Compound  Symmetry  Case  Functional  Theoretical gap between filled and empty levels [eV]
In3As2Sb  Cmc2_1  Pb_In (site 3 of 3), doped with 16.7% lead  MS-PBEl  0.000